Calculated properties

At the r2SCAN level, ZnBeSc(0001) (P-6m2) shows a surface energy of 1.61 J/m2.
According to r2SCAN, the (310) surface of ZrMo2N4 (Cc) (remark: may be polar) has a surface energy of 2.54 J/m2.
At the r²SCAN+rVV10 level, Bi2SbTe(10-17) (R-3m) shows a surface energy of 0.41 J/m2.
According to r²SCAN+rVV10, VKCl6(3 0 1) (I-4) has a surface energy of 0.15 J/m2.
According to r2SCAN, AuO(1 0 2) (P4_2/mmc) has a surface energy of 0.21 J/m2.
At the r2SCAN level, Mo2TiC2(0 1 1) (Cmcm) shows a surface energy of 2.59 J/m2.
According to r2SCAN, the (102) surface of AgIn5 (P4/mmm) (remark: perhaps lowered by a distortion) has a surface energy of 0.39 J/m2.
At the r2SCAN level, Ni10Ge2SbO16(11-20) (R-3m) shows a surface energy of 1.09 J/m2.
According to r²SCAN+rVV10, TcMo2(1 1 6) (I4/mmm) has a surface energy of 3.35 J/m2.
According to r²SCAN+U+rVV10, CoNi2CsO6(0001) (P-31m) (non-spin-polarized) (remark: may be polar) has a surface energy of 1.12 J/m2.
According to r2SCAN, Ni2Fe(0 3 1) (Immm) has a surface energy of 2.21 J/m2.
According to r2SCAN, TaLuPbSrO6(1 1 0) (P2_1) has a surface energy of 1.09 J/m2.